Simulation summary

Crystal  Symmetry  System  Functional  E<sub>vac</sub> − E<sub>F</sub> [eV]
ErPd5As  P4/mmm  (112) surface  DFT-r2SCAN  4.47
Fe<sub>5</sub>CoB<sub>2</sub>  Pmmn  (111)-oriented surface  DFT-r2SCAN  4.98
HfTiNb<sub>2</sub>  F-43m  (310)-oriented surface  DFT-r2SCAN  3.56
ThBeSi  P6<sub>3</sub>/mmc  (10-12)-oriented surface  DFT-r2SCAN  3.63
ScGa<sub>2</sub>  Imma  (011)-oriented surface  DFT-r2SCAN  4.50
SmNiB<sub>4</sub>  Cmmm  (201)-oriented surface, NSP calculation  DFT-r2SCAN  3.49
Pt<sub>3</sub>Ga<sub>7</sub>  Im-3m  (211)-oriented surface  DFT-r2SCAN  4.34
epsilon-dititanium nitride  -  (110)-oriented surface  DFT-r2SCAN  3.60
SrPd2Ge  R-3m  (10-14) surface  DFT-r2SCAN  3.63
Ti<sub>3</sub>TcO  P4/nmm  (001)-oriented surface  DFT-PBEsol  2.46
YCoN  P42/mmc  (100) surface  DFT-r2SCAN  2.49
ScPtAs  F-43m  (100)-oriented surface  DFT-r2SCAN  4.09
Heusler Ru2TiAl  Fm-3m  (210) surface  DFT-r2SCAN  4.13
TlS  Fm-3m  (331) surface  DFT-PBEsol  4.48
BaTeF  P4/nmm  (111) surface  DFT-r2SCAN  2.94
Sr<sub>2</sub>BiF<sub>2</sub>  I4/mmm  (114)-oriented surface  r2SCAN+rVV10  2.88
NbMo<sub>2</sub>Tc<sub>3</sub>  P-3m1  (11-20)-oriented surface  r2SCAN+rVV10  4.64
Hf<sub>2</sub>Nb<sub>9</sub>Tc  C2/m  (100)-oriented surface  DFT-r2SCAN  4.50
Pd<sub>4</sub>H<sub>3</sub>  Cmmm  (100)-oriented surface  DFT-r2SCAN  5.09
HfMnCo4Al2  P4/mmm  (111) surface  DFT-r2SCAN  4.23
NaSrCu<sub>2</sub>Sb<sub>2</sub>  P-3m1  (0001)-oriented surface  r2SCAN+rVV10  2.89
VTc<sub>6</sub>Ge  P-6m2  (11-20)-oriented surface  DFT-r2SCAN  4.22
ZrGeSi  Cmcm  (131)-oriented surface  DFT-r2SCAN  4.32
Sc<sub>6</sub>O<sub>5</sub>  C2/m  (20-1)-oriented surface  DFT-r2SCAN  3.05